DFT results

[rev-vdW-DF2] BN adsorbed on the (110) facet of Al3Ti with Al as the terminating layer (remark: this method missed its lab check): formation energy relative to BH3(g), NH3(g) and H2(g) = -1.05 eV
[LAK on r2SCAN geometries] reduced-density amorphous InGaZnO4 (ρ = 4.75 g cm⁻³), O atom (bonded to 1 In, 1 Ga and 1 Zn at 1.83 to 2.04 Å), non-defective cell, melt-quench realization 3 (remark: such values missed their lab check; a learned potential made the glass): NQCC C_Q for ¹⁷O = 4.68 MHz
[RPBE//r2SCAN+rVV10] α-cristobalite SiO2(101) with 4.9 single silanols per nm², etch step (*CH2)(*O)2SiF + H(g) → (*O)2SiF• + *CH3 (H• breaking the Si-C back bond, from the C side; CH2 in place of one of the site's O neighbours), 1.63 nm² cell (remark: r2SCAN+rVV10 missed its lab check on barriers; semilocal DFT tends to lower or remove radicals' barriers): forward activation barrier starting from the adsorbed reactant = 1.18 eV, transition state energy with respect to the separated reactants = 1.28 eV, overall activation barrier (maximum energy increase from any state to a subsequent one) = 1.28 eV
[r2SCAN+rVV10] vacancy of Sn beside a vacancy of S in free-standing monolayer 1T-SnS2 (remark: a further charge may be stable): charge state with the lowest formation energy at midgap EF = 0.00 e
[r2SCAN ΔSCF on HSE06 geometries] all-amorphous HfO2-on-Al2O3 stack, O atom (bonded to 1 Al at 1.83 Å and 3 Hf at 2.12 to 2.30 Å; 2.6 Å from the defect's centre; 0.6 Å into the amorphous HfO2 from the interface) at an O vacancy (charge -2; 0.5 Å into the amorphous Al2O3 from the interface) in a stack (remark: atoms' shifts narrowly missed their lab check; one small model of the interface): ΔEB(O 1s) referenced to the average line position inside the a-HfO2 layer without the defect = 0.38 eV
[PBE0-D3(BJ)/SMD//B3LYP-D4] SiON wet-etch step in which OH⁻ cleaves the Si-N bond of the model cluster Si(OSiH3)2(OH)-NHSiH3 in water, 3 additional explicit water molecules, 1 M etchant, associative mechanism (remark: this method missed its lab check; ωB97M-V's Si-N barriers are far below those from measured etch rates): activation free energy at 25 °C (largest rise from the reactants or any earlier minimum) = 50.6 kJ mol⁻¹, decadic logarithm of the Eyring–Polanyi rate per bond in s⁻¹ at 25 °C with etchant at 1 mol dm⁻³ = 3.9
[RPBE-D3//r2SCAN+rVV10] H2O2 adsorbed on fluorinated rutile TiO2(110), with 5.2 terminal F and 5.2 bridging F per nm², coverage 0.87 per nm², intact (remark: not checked against measurements; depends on the slab's thickness; the surface is metastable, as it has a lower form): adsorption energy, negative when adsorption is favourable = -0.14 eV
[rev-vdW-DF2 on r2SCAN+rVV10 geometries] amorphous silicon oxycarbide with 9% C and no H (modelled as Si42C10O64), one CO2 molecule, at one cell's lowest site, centred 2.97 Å from the nearest atom of the undisturbed glass, closest contact O to O 2.96 Å (remark: not checked against measurements; the glass is a bond-switching model; for the intact gas, which may also react with the glass): dissolution energy (referenced to the free gas, negative if favorable) = -0.35 eV
[r2SCAN-D4//PBE0-D3(BJ)] gas-phase reaction P(nPr)Cl2 → PCl2 + nPr: BDE_298 = 258.0 kJ mol⁻¹
[PBE0-D3(BJ)/SMD//B3LYP-D4 with no outer waters and a literature proton hydration energy] [Au(OH)2(H2O)2]⁺(aq) = [Au(OH)3(H2O)](aq) + H⁺(aq) (remark: the same calculation in ωB97M-V/SMD missed its lab check; the method's mean absolute error on like measurements is 4.1 log units): −log₁₀ Ka (T = 25 °C) = -1.4
[r2SCAN+rVV10//rev-vdW-DF2] adlayer of NiCp on Ni/Si-terminated NiSi(111), 1.16 nm² of surface per periodic cell (remark: not checked against measurements; a forced packing, past saturation): integral formation energy per adsorbate at 5.2 nm⁻², Ni(s)/CH4(g)/H2(g) references = 6.10 eV
[r2SCAN-D4/SMD//B3LYP-D4] Si-O cleavage in Si(OH)3-OPO(OH)2 (cluster model of PSG, etchant: H3PO4, solvent: water), 3 additional explicit water molecules, 1 M etchant, associative mechanism (remark: this method missed its lab check): activation free energy at 25 °C (largest rise from the reactants or any earlier minimum) = 33.1 kJ mol⁻¹, decadic logarithm of the Eyring–Polanyi rate per bond in s⁻¹ at 25 °C with etchant at 1 mol dm⁻³ = 7.0
[GGA-PBEsol] polar orthorhombic (Pca21) ZrO2 with Ga on 3.12% of the cation sites and F on 1.56% of the anion sites, stress-free, one quasi-random Zr31GaO63F cell, uniform polarization reversal with oxygen crossing the cation planes, through Pbcm (remark: not checked against measurements): energy barrier for polarization reversal = 127.2 meV per formula unit, energy of the switched state referenced to the as-built state, dopants staying on the same sites = 0.1 meV per formula unit, switched charge density along c divided by two (Ps) = 68.0 μC/cm²
[r2SCAN+rVV10] non-crystalline Al2O3 with 7.2 surface OH groups per square nanometer, reaction OH* + phenol → OPh* + H2O, cell footprint 1.11 nm² (remark: not checked against measurements; one patch of a glass that a learned potential made; the slab has a lower form): energy of the adsorbed products relative to the separated reactants = -0.79 eV
[rev-vdW-DF2 on r2SCAN+rVV10 geometries] one Al atom on free-standing monolayer 1H-WSe2 with two Se vacancies, one in each face and as close as they can be (remark: the same calculation in r2SCAN+rVV10 missed its lab check): binding energy at the global-minimum site with respect to the free atom, positive if bound = 1.89 eV, penetration transition-state energy vs. free atom = -0.06 eV, energy at the most stable site relative to an adatom on the pristine sheet = -1.00 eV, relative energy of the pass-through transition state (zero: adatom on pristine sheet) = 0.83 eV
[scalar-relativistic Hartree-Fock] an isolated pair of neutral C and Br atoms, lowest electronic state found, classical scattering by the repulsive part of the potential, by centre-of-mass energy (remark: not checked against measurements): transport cross section at 100 eV = 2.51 Å², transport cross section at 300 eV = 1.38 Å², transport cross section at 1000 eV = 0.614 Å², transport cross section at 3000 eV = 0.259 Å²
[transition-state theory on HSE06-D3(BJ)//r2SCAN+rVV10] otherwise H-terminated Si(111), reaction Si2H6(g) → Si2H5* + H* (dissociative adsorption) at two neighbouring top atoms (bare Si and bare Si), cell cross-section 1.15 nm² parallel to the surface (remark: r2SCAN+rVV10 missed its lab check on barriers; the saddle may be that of another motion): log10(k/s⁻¹) from the adsorbed state at 800 °C = 11.6, log10(k/s⁻¹) from the adsorbed state at 1000 °C = 11.7
[HISS] 4H-carborundum, nitrogen interstitial, total spin moment of 1 μB in the 0 charge state and 0 μB in the -1 charge state, with a metastable structure in the 0 charge state (remark: such values missed their lab check): vertical optical ionization energy, electron to the conduction band, initial charge state -1 = 2.79 eV, vertical optical emission energy, defect to valence band, charge -1 before capture = 0.90 eV
[r2SCAN+rVV10 with PBEsol's Born charges and ε∞] B1-MgO/B1-BeO (110) superlattice, 2 and 1 cation planes in turn, stress-free, space group P21/m, pseudocubic axes a ≤ b, single domain at 0 K and fixed strain (remark: not checked against measurements; r2SCAN+rVV10 misses the rise in permittivity seen in real (Be,Mg)O films): mean out-of-plane relative permittivity over a field sweep of ±1 MV cm⁻¹ = 7.48, out-of-plane ΔP at E = 1 MV/cm = 0.57 μC/cm², dielectric energy density under a field of 1 MV/cm applied normal to the layers = 0.29 J/cm³
[r2SCAN+rVV10] Mo(100) surface carrying 7.6 adsorbed chlorine atoms per nm², with no termination before adsorption, reaction 1/2 Cl2(g) → Cl(surface), simulation cell with a 0.79 nm² cross-section parallel to the surface (remark: this method missed its lab check; r2SCAN+rVV10's magnetism here may be an artefact): coverage-averaged reaction energy, 0 → this coverage = -3.28 eV, coverage-averaged reaction energy, 5.1 nm⁻² → this coverage = -2.91 eV
[PBEsol ΔSCF on r2SCAN+rVV10 geometries] bare β-Si3N4 (0001) surface, C atom (in CH3; bonded to 3 H, and to Si of the surface; one of 3 alike) of reacted InMe3 (split into In (on N) and 3 × CH3 (on Si)), at a coverage of 0.67/nm² (remark: not checked against measurements; the surface is metastable, as it has a lower form; other products may be lower): chemical shift ΔEb of the C 1s core level relative to C with 3 H and one In as bonded neighbours in an isolated In(CH3)3 molecule = 0.08 eV
[r²SCAN] BaAg2As2 [I4/mmm], r2SCAN structure: ballistic conductance per unit area across the (001) plane = 0.248 ×10¹⁵ S/m², ballistic conductance per unit area across the (100) plane = 0.160 ×10¹⁵ S/m², ballistic conductance per unit area across the (110) plane = 0.170 ×10¹⁵ S/m², ballistic conductance per unit area across the (101) plane = 0.172 ×10¹⁵ S/m², ballistic conductance per unit area across the (111) plane = 0.175 ×10¹⁵ S/m²
[rev-vdW-DF2] Al3Ta [I4/mmm], (101) surface, outer planes as cut: Al/Ta/Al/Al at depths of 0.0/0.9/1.8/2.6 Å, axes: 3.8 × 3.8 × 8.6 Å (remark: not checked against measurements): electron work function = 4.64 eV; vs measured: Al3Ta (phase not stated): work function = 3 eV (1500 K, approximate)
[LDA] silicon-doped wurtzite GaN (12.5% of the cation sites) with 4.17% compensating cation vacancies, zero stress, one Ga40Si6N48 special quasirandom structure (SQS), single-domain (remark: not checked against measurements): elastic constant C11 = 350 GPa, elastic constant C12 = 129 GPa, elastic constant C13 = 94 GPa, elastic constant C33 = 385 GPa, elastic constant C44 = 94 GPa
[r2SCAN-D4//ωB97X-D3(BJ)] the product complex of the gas-phase protolysis Ir(MeCp)(cod) + HI → Ir(cod)I + MeCpH, singlet; MeCpH: 1-methylcyclopentadiene, cod: 1,5-cyclooctadiene (remark: not checked against measurements): enthalpy minus the summed enthalpies of the isolated reactants, all at 298 K = -53.3 kJ mol⁻¹
[rev-vdW-DF2//r2SCAN+rVV10] Ru(0001)-(2×2)-O (0.25 ML, hcp sites), bis(cyclopentadienyl)ruthenium adsorbed, cell footprint 1.01 nm² (remark: not checked against measurements): E_ads of the molecule (negative = bound) = -0.87 eV
[r²SCAN] amorphous multicomponent oxide with In, Ga and Zn cations in a mole ratio of 4:1:1, O atom (neighbours Ga at 1.84 Å (which has 4 O), In at 2.08 Å (5 O), In at 2.14 Å (5 O), Zn at 2.32 Å (5 O); 2.85 Å from the defect) at an O vacancy holding two H (charge 0; as two H on metals; the missing O was bonded to 2 In, 1 Ga and 1 Zn; nearest metals Ga at 2.0 Å, In at 2.4 Å, Zn at 2.4 Å, In at 2.5 Å and In at 3.2 Å) (remark: such values missed their lab check; a learned potential made the glass): NQCC C_Q for ¹⁷O = -3.53 MHz, electric-field-gradient (EFG) asymmetry η = 0.56
[rev-vdW-DF2] Al(OEt)3 adsorbed on bare Cu(111), adsorbed without dissociation, 0.67/nm²: shortest Al_ads–Cu_surf bond distance = 2.48 angstrom
[PBE0-D3(BJ)] gas-phase reaction Co(dmap)3 + H2O → Co(OH)(dmap)2 + Hdmap, dmap: 1-dimethylamino-2-propoxo (remark: a ground state's spin is unsure): magnitude of the imaginary frequency at the transition state = 952 cm⁻¹, internuclear distance of the partially broken O-H bond in the activated complex = 1.174 angstrom, internuclear distance of the partially broken Co-O bond in the activated complex = 2.032 angstrom, O···H separation in the TS structure for the nascent bond = 1.236 angstrom, Co···O separation in the TS structure for the nascent bond = 1.929 angstrom
[r2SCAN with HSE06 band edges] 2H-aluminium nitride, iridium incorporated on the aluminum sublattice (remark: spin-orbit coupling matters here, and is left out; less sure for a partly filled d or f shell; an unsure finite-size correction; the host's gap may be too narrow): E(3-/2-) - E_VBM = 5.15 eV, E_CBM - E(3-/2-) = 0.45 eV
[GGA-PBEsol] the Σ5 (001) twist grain boundary in fcc Rh (remark: not checked against measurements): W_sep = 4.33 J/m2
[HSE06 on r2SCAN+rVV10 geometries] Pb-doped brookite TiO2 (1 Pb on Ti sites and 1 oxygen vacancy per 16 f.u.), most stable arrangement identified, P1 cell fully relaxed at 0 GPa (remark: not checked against measurements; the brookite cell is partly reconstructed; the brookite cell's phonons weren't tested): theoretical band-gap energy = 3.67 eV